{"compound": "CdHg3Te4", "space_group": "P-43m", "system": "Co interstitial", "method": "r²SCAN+rVV10", "E_b of one added Co atom [eV]": -1.96, "ΔV on adding one Co atom [Å^3]": 4.6, "M_tot(host cell + one Co atom) − M_tot(host cell) [μ_B]": 1.06}
{"compound": "Mg2Sn2As3P", "space_group": "C2", "system": "interstitial Co", "method": "r²SCAN+rVV10", "E_b of one added Co atom [eV]": -1.93, "ΔV on adding one Co atom [Å^3]": 6.7, "M_tot(host cell + one Co atom) − M_tot(host cell) [μ_B]": 1}
{"compound": "YRuO3", "space_group": "Pnma", "system": "interstitial Co", "method": "DFT-r2SCAN", "E_b of one added Co atom [eV]": -3.18, "ΔV on adding one Co atom [Å^3]": 9.6, "M_tot(host cell + one Co atom) − M_tot(host cell) [μ_B]": 3}
{"compound": "Cu3Ni", "space_group": "Pm-3m", "system": "Co interstitial", "method": "DFT-r2SCAN", "remark": "with the framework broken", "E_b of one added Co atom [eV]": -4.04}
{"compound": "lutetium oxide", "space_group": "Ia-3", "system": "Co interstitial", "method": "DFT-r2SCAN", "E_b of one added Co atom [eV]": -4.46, "ΔV on adding one Co atom [Å^3]": 11.6, "M_tot(host cell + one Co atom) − M_tot(host cell) [μ_B]": 1}
{"compound": "SrGe4O9", "space_group": "P321", "system": "Co interstitial", "method": "DFT-r2SCAN", "remark": "with the framework broken", "E_b of one added Co atom [eV]": -2.46}
{"compound": "Ge5Si11", "space_group": "P1", "system": "Co interstitial", "method": "DFT-r2SCAN", "E_b of one added Co atom [eV]": -1.55, "ΔV on adding one Co atom [Å^3]": 0.3, "M_tot(host cell + one Co atom) − M_tot(host cell) [μ_B]": 1}
{"compound": "Hf7As4", "space_group": "C2/m", "system": "Co interstitial", "method": "DFT-r2SCAN", "E_b of one added Co atom [eV]": -0.23, "ΔV on adding one Co atom [Å^3]": 8.5, "M_tot(host cell + one Co atom) − M_tot(host cell) [μ_B]": -2.46}
{"compound": "Sn2Zn2Sb3P", "space_group": "C2", "system": "Co interstitial", "method": "r²SCAN+rVV10", "E_b of one added Co atom [eV]": -1.95, "ΔV on adding one Co atom [Å^3]": 6.9, "M_tot(host cell + one Co atom) − M_tot(host cell) [μ_B]": 1}
{"compound": "GaFe6B2", "space_group": "Immm", "system": "Co interstitial", "method": "DFT-r2SCAN", "remark": "with the framework broken", "E_b of one added Co atom [eV]": -1.68}
{"compound": "IrGe4", "space_group": "P3121", "system": "interstitial Co", "method": "DFT-r2SCAN", "E_b of one added Co atom [eV]": -0.94, "ΔV on adding one Co atom [Å^3]": 8.9, "M_tot(host cell + one Co atom) − M_tot(host cell) [μ_B]": 0.00}
{"compound": "Al7C3N3", "space_group": "P63mc", "system": "Co interstitial", "method": "DFT-r2SCAN", "E_b of one added Co atom [eV]": -2.44, "ΔV on adding one Co atom [Å^3]": 8.2, "M_tot(host cell + one Co atom) − M_tot(host cell) [μ_B]": 1.71}
{"compound": "W5N6", "space_group": "P63/mcm", "system": "interstitial Co", "method": "DFT-r2SCAN", "E_b of one added Co atom [eV]": -1.78, "ΔV on adding one Co atom [Å^3]": 3.6, "M_tot(host cell + one Co atom) − M_tot(host cell) [μ_B]": 2}
{"compound": "Ba4Nb14O23", "space_group": "Cmmm", "system": "interstitial Co", "method": "DFT-r2SCAN", "E_b of one added Co atom [eV]": -3.29, "ΔV on adding one Co atom [Å^3]": 10.7, "M_tot(host cell + one Co atom) − M_tot(host cell) [μ_B]": 3.08}
{"compound": "HfY2N3", "space_group": "Immm", "system": "Co interstitial", "method": "DFT-r2SCAN", "remark": "with the framework broken", "E_b of one added Co atom [eV]": -4.89}
{"compound": "Sc5Zr3N8", "space_group": "R-3m", "system": "interstitial Co", "method": "DFT-r2SCAN", "E_b of one added Co atom [eV]": -5.88, "ΔV on adding one Co atom [Å^3]": 14.9, "M_tot(host cell + one Co atom) − M_tot(host cell) [μ_B]": 0.00}
{"compound": "Zr3ScN4", "space_group": "Pm-3m", "system": "Co interstitial", "method": "DFT-r2SCAN", "E_b of one added Co atom [eV]": -5.69, "ΔV on adding one Co atom [Å^3]": 14.8, "M_tot(host cell + one Co atom) − M_tot(host cell) [μ_B]": 0.00}
{"compound": "Zn3CdTe4", "space_group": "P-43m", "system": "Co interstitial", "method": "r²SCAN+rVV10", "E_b of one added Co atom [eV]": -2.66, "ΔV on adding one Co atom [Å^3]": 6.3, "M_tot(host cell + one Co atom) − M_tot(host cell) [μ_B]": 1}
{"compound": "Zr4HfC5", "space_group": "I4/mmm", "system": "Co interstitial", "method": "DFT-r2SCAN", "E_b of one added Co atom [eV]": -5.10, "ΔV on adding one Co atom [Å^3]": 16.0, "M_tot(host cell + one Co atom) − M_tot(host cell) [μ_B]": 2.05}
{"compound": "Sc6CN2", "space_group": "C2/m", "system": "Co interstitial", "method": "DFT-r2SCAN", "E_b of one added Co atom [eV]": -1.30, "ΔV on adding one Co atom [Å^3]": 11.8, "M_tot(host cell + one Co atom) − M_tot(host cell) [μ_B]": 0.00}
{"compound": "IrSc6O12", "space_group": "R-3", "system": "Co interstitial", "method": "DFT-r2SCAN", "remark": "may include the filling of a band", "E_b of one added Co atom [eV]": 1.26}
{"compound": "Ga7InSb8", "space_group": "F-43m", "system": "Co interstitial", "method": "r²SCAN+rVV10", "E_b of one added Co atom [eV]": -2.35, "ΔV on adding one Co atom [Å^3]": 21.3, "M_tot(host cell + one Co atom) − M_tot(host cell) [μ_B]": 1.23}
{"compound": "aluminum tantalate", "space_group": "C2/m", "system": "Co interstitial", "method": "DFT-r2SCAN", "remark": "with a doubt in its output", "E_b of one added Co atom [eV]": -3.33}
{"compound": "Ti4ZrN", "space_group": "C2/c", "system": "Co interstitial", "method": "DFT-r2SCAN", "E_b of one added Co atom [eV]": -0.90, "ΔV on adding one Co atom [Å^3]": 13.2, "M_tot(host cell + one Co atom) − M_tot(host cell) [μ_B]": 0.00}